Simulation summary

aqueous [GeCl(H2O)2]⁺, trigonal pyramidal, singlet by B3LYP-D4/C-PCM with no outer waters => length of the Ge–Cl bond 2.263 angstrom, Ge–O distance to the aqua ligand 2.100 angstrom